DFT results

rhombohedral Ni (space group R$\bar{3}$m) by DFT (r2SCAN) => mean ε2 over 800–2500 nm (interband only, no Drude term) 42
tetragonal Zr$_{5}$Ru$_{4}$Au (space group P4/mmm) by DFT (r2SCAN) => absorption cross section per unit volume of a small sphere in water from 400 to 700 nm 12 μm²/μm³, absorption cross section per unit volume of a small sphere in water from 700 to 1350 nm 5.0 μm²/μm³
orthorhombic CaNiGe$_{2}$ (space group Cmcm) by DFT (r2SCAN) => R(450 nm) 38 %, R(550 nm) 39 %, R(633 nm) 46 %, R(650 nm) 46 %
Ca2Ir2Al (space group Immm) by DFT (r2SCAN) => energy width ΔE of the hyperbolic window 0.00 eV, mean ε2 over 800–2500 nm (interband only, no Drude term) 19
tetragonal LiGeBO$_{4}$ (space group I$\bar{4}$) by DFT (r2SCAN) => EFG V$_{zz}$ (O) 10.7 ×10²¹ V/m², asymmetry parameter of the electric field gradient at O 0.63, magnitude of the O quadrupole coupling constant 6.62 MHz, frequency of the uppermost O NQR line 1.86 MHz
orthorhombic La$_{2}$AgSi (space group Amm2) by DFT (r2SCAN) => log-log slope of magnetic moment versus volume -0.09, bulk modulus (K) 57.2 GPa
Li2SrCaSb2 (space group P-3m1) by r²SCAN+rVV10 => V/N 25.9 Å³ per atom
YMnCrO6 (space group P-31c) by r²SCAN+U => N$_{V}$ (300 K) 6.5e+20 per cm³, energy separation to the next valence band of the same spin 0.00 eV, energy separation between the spin-up and spin-down valence-band maxima 0.87 eV